## AgSi2Sb2As (space group Cc)
DFT-r2SCAN results
calculated density: 5.086 g/cm3
mean nearest-neighbor separation: 2.499 angstrom
lattice parameter a: 7.238 angstrom
lattice parameter b: 12.72 angstrom
c: 7.170 angstrom
cell angle beta (conventional cell): 107.3 degrees

## Ti$_2$InN (space group R-3m)
DFT-r2SCAN results
calculated density: 6.500 g/cm3
mean nearest-neighbor separation: 2.317 angstrom
lattice parameter a: 3.067 angstrom
c: 21.12 angstrom
average distance from the In site to its 12 nearest neighbors: 3.026 angstrom
observed: Ti2InN (hexagonal, P63/mmc): density = 6.54 g/cm³ (X-ray density)

## Ga5N4Sb (space group R3m)
DFT-r2SCAN results
calculated density: 5.999 g/cm3
mean nearest-neighbor separation: 2.027 angstrom
lattice parameter a: 3.174 angstrom
c: 50.09 angstrom
average distance from the Sb site to its 4 nearest neighbors: 3.057 angstrom

## SrCuPb (space group P6$_3$/mmc)
DFT-PBEsol results
calculated density: 7.564 g/cm3
mean nearest-neighbor separation: 2.927 angstrom
lattice parameter a: 4.652 angstrom
c: 8.396 angstrom
average distance from the Pb site to its 3 nearest neighbors: 2.686 angstrom

## Hf2S2SeTe (space group Cm), Cm order with 30% unlike pairs
r2SCAN+rVV10 results
calculated density: 6.803 g/cm3
mean nearest-neighbor separation: 2.608 angstrom
lattice parameter a: 12.61 angstrom
lattice parameter b: 7.282 angstrom
c: 7.945 angstrom
cell angle beta (conventional cell): 122.8 degrees

## AuPd4Sb (space group R-3m)
DFT-r2SCAN results
calculated density: 10.79 g/cm3
mean nearest-neighbor separation: 2.603 angstrom
lattice parameter a: 4.392 angstrom
c: 20.58 angstrom
mean radius of the first coordination shell around the palladium site: 2.734 angstrom

## Nd2FeRhO6 (space group P4/mmm)
DFT-PBEsol results
calculated density: 7.923 g/cm3
mean nearest-neighbor separation: 2.062 angstrom
lattice parameter a: 3.869 angstrom
c: 7.606 angstrom
average distance from the Rh site to its 6 nearest neighbors: 1.939 angstrom

## Pd$_6$NiAu (space group P4/mmm), spins alternating (110) planes
DFT-r2SCAN results
calculated density: 12.51 g/cm3
mean nearest-neighbor separation: 2.707 angstrom

## MnVCo$_3$Ni$_3$ (space group Amm2)
DFT-PBEsol results
calculated density: 8.975 g/cm3
mean nearest-neighbor separation: 2.424 angstrom
lattice parameter a: 3.535 angstrom
lattice parameter b: 6.947 angstrom
c: 6.913 angstrom
average distance from the V site to its 12 nearest neighbors: 2.464 angstrom

## cubic Gd1 La6 Se8 (space group Fm-3m), -1.2% equibiaxial strain in (001)
DFT-PBEsol results
calculated density: 6.396 g/cm3
mean nearest-neighbor separation: 2.939 angstrom
minimum distance from La to its nearest neighbors: 2.960 angstrom
maximum first-shell La–neighbour separation r$_{max}$: 3.005 angstrom
strain perpendicular to the (001) plane: 0.274 %

## ZrN (zirconium nitride) (space group P6$_3$/mmc)
DFT-r2SCAN results
calculated density: 7.239 g/cm3
mean nearest-neighbor separation: 2.295 angstrom
lattice parameter a: 3.186 angstrom
c: 5.492 angstrom
average distance from the Zr site to its 6 nearest neighbors: 2.295 angstrom
observed: ZrN (phase not stated): density = 7.09 g/cm³ (cubic)

## Sc$_2$Hf$_2$Pd$_9$Pt$_3$ (space group Cm)
DFT-r2SCAN results
calculated density: 13.08 g/cm3
mean nearest-neighbor separation: 2.796 angstrom
lattice parameter a: 7.955 angstrom
lattice parameter b: 7.956 angstrom
c: 8.916 angstrom
cell angle beta (conventional cell): 116.4 degrees

## ScNiBi2 (space group P4/nmm)
DFT-PBEsol results
calculated density: 10.02 g/cm3
mean nearest-neighbor separation: 2.828 angstrom
lattice parameter a: 4.422 angstrom
c: 8.841 angstrom
average distance from the Sc site to its 13 nearest neighbors: 3.159 angstrom

## Pt3AgRu4 (space group P2/m)
DFT-PBEsol results
calculated density: 15.88 g/cm3
mean nearest-neighbor separation: 2.659 angstrom
lattice parameter a: 5.455 angstrom
lattice parameter b: 2.707 angstrom
c: 7.771 angstrom
cell angle beta (conventional cell): 90.50 degrees

## In5AlSb3As3 (space group P3m1)
DFT-PBEsol results
remark: doubtful
calculated density: 5.404 g/cm3

## Al5P3As2 (space group C2)
DFT-r2SCAN results
calculated density: 2.932 g/cm3
mean nearest-neighbor separation: 2.388 angstrom
lattice parameter a: 12.41 angstrom
lattice parameter b: 5.553 angstrom
c: 8.777 angstrom
cell angle beta (conventional cell): 135.0 degrees

## LaY4 (space group I4/m)
DFT-r2SCAN results
calculated density: 4.814 g/cm3
mean nearest-neighbor separation: 3.622 angstrom
lattice parameter a: 8.124 angstrom
c: 5.169 angstrom
minimum Y–neighbor distance d$_{min}$: 3.617 angstrom

## Pd$_4$CuAgSn$_2$ (space group P4/nmm)
DFT-r2SCAN results
calculated density: 10.75 g/cm3
mean nearest-neighbor separation: 2.738 angstrom
lattice parameter a: 4.453 angstrom
c: 13.00 angstrom
average distance from the Cu site to its 8 nearest neighbors: 2.712 angstrom

## CaCu$_2$GeSe$_4$ (space group I-4)
DFT-HSE06 results
calculated density: 4.638 g/cm3
mean nearest-neighbor separation: 2.463 angstrom
lattice parameter a: 5.764 angstrom
c: 11.97 angstrom
average distance from the Ca site to its 4 nearest neighbors: 2.803 angstrom

## Pt4ZrSTe9 (space group Cm)
r2SCAN+rVV10 results
calculated density: 8.811 g/cm3
mean nearest-neighbor separation: 2.647 angstrom
lattice parameter a: 23.37 angstrom
lattice parameter b: 3.953 angstrom
c: 8.900 angstrom
cell angle beta (conventional cell): 109.8 degrees

## BaBiTe$_2$F (space group C2/m)
r2SCAN+D3(BJ) results
calculated density: 6.480 g/cm3
mean nearest-neighbor separation: 2.799 angstrom
lattice parameter a: 6.379 angstrom
lattice parameter b: 6.302 angstrom
c: 15.83 angstrom
cell angle beta (conventional cell): 91.89 degrees

## CuCo$_5$ (space group Cmmm)
DFT-PBEsol results
calculated density: 9.422 g/cm3
mean nearest-neighbor separation: 2.425 angstrom
lattice parameter a: 3.500 angstrom
lattice parameter b: 10.29 angstrom
c: 3.505 angstrom
average distance from the Cu site to its 12 nearest neighbors: 2.473 angstrom

## SrMg$_2$P$_2$ (space group I4/mmm)
DFT-HSE06 results
calculated density: 2.921 g/cm3
mean nearest-neighbor separation: 2.738 angstrom
lattice parameter a: 4.147 angstrom
c: 13.10 angstrom
average distance from the Sr site to its 20 nearest neighbors: 3.748 angstrom

## Y$_2$CoRu$_2$ (space group Immm)
DFT-r2SCAN results
calculated density: 7.469 g/cm3
mean nearest-neighbor separation: 2.695 angstrom
lattice parameter a: 4.351 angstrom
lattice parameter b: 5.060 angstrom
c: 8.864 angstrom
average distance from the Co site to its 4 nearest neighbors: 2.538 angstrom

## Cd$_3$Hg$_2$Se$_4$Te (space group Imm2)
DFT-r2SCAN results
calculated density: 6.476 g/cm3
mean nearest-neighbor separation: 2.672 angstrom
lattice parameter a: 4.420 angstrom
lattice parameter b: 22.03 angstrom
c: 6.224 angstrom
average distance from the Hg site to its 4 nearest neighbors: 2.687 angstrom

## PbSi$_5$CGe$_5$ (space group P3m1)
DFT-r2SCAN results
calculated density: 4.794 g/cm3
mean nearest-neighbor separation: 2.310 angstrom
lattice parameter a: 3.874 angstrom
c: 19.26 angstrom
average distance from the Pb site to its 4 nearest neighbors: 2.622 angstrom

## Hf$_3$Mo$_2$C$_2$N$_3$ (space group R3m)
DFT-PBEsol results
calculated density: 11.81 g/cm3
mean nearest-neighbor separation: 2.192 angstrom
lattice parameter a: 3.199 angstrom
c: 37.73 angstrom
average distance from the Mo site to its 6 nearest neighbors: 2.209 angstrom

## RbBeAs (space group P6$_3$/mmc)
DFT-HSE06 results
calculated density: 3.844 g/cm3
mean nearest-neighbor separation: 2.692 angstrom
lattice parameter a: 3.893 angstrom
c: 11.15 angstrom
average distance from the As site to its 3 nearest neighbors: 2.248 angstrom

## Ba$_{10}$N$_4$SeS$_3$ (space group P1)
DFT-HSE06 results
calculated density: 4.780 g/cm3
mean nearest-neighbor separation: 2.694 angstrom
lattice parameter a: 7.986 angstrom
lattice parameter b: 8.002 angstrom
c: 10.13 angstrom
mean radius of the first coordination shell around the barium site: 3.052 angstrom

## Nb$_2$VCr (space group P4/mmm)
DFT-PBEsol results
calculated density: 8.094 g/cm3
mean nearest-neighbor separation: 2.668 angstrom
lattice parameter a: 3.085 angstrom
c: 6.224 angstrom
average distance from the Cr site to its 8 nearest neighbors: 2.657 angstrom

## Os$_2$BC$_3$ (space group Fmm2)
DFT-PBEsol results
calculated density: 12.31 g/cm3
mean nearest-neighbor separation: 1.708 angstrom
lattice parameter a: 5.234 angstrom
lattice parameter b: 8.961 angstrom
c: 9.832 angstrom
average distance from the Os site to its 4 nearest neighbors: 2.401 angstrom

## La$_2$NP (space group P4/nmm)
DFT-r2SCAN results
calculated density: 5.535 g/cm3
mean nearest-neighbor separation: 2.536 angstrom
lattice parameter a: 4.629 angstrom
c: 9.037 angstrom
average distance from the P site to its 14 nearest neighbors: 3.531 angstrom